DFT results

- gaseous HCl⁺, doublet, cation of: hydrogen chloride: ωB97X-D3(BJ) Cl Hirshfeld charge 0.73 e, H Hirshfeld charge 0.27 e, Hirshfeld atomic spin population of chlorine 0.98, Hirshfeld atomic spin population of hydrogen 0.02
- gaseous ClF4, name: chlorine tetrafluoride: ωB97X-D3(BJ) Cl Hirshfeld charge 0.57 e, partial charge per F atom (Hirshfeld) -0.14 e, Hirshfeld atomic spin population of chlorine 0.34, Hirshfeld spin population ρ_spin of each F 0.17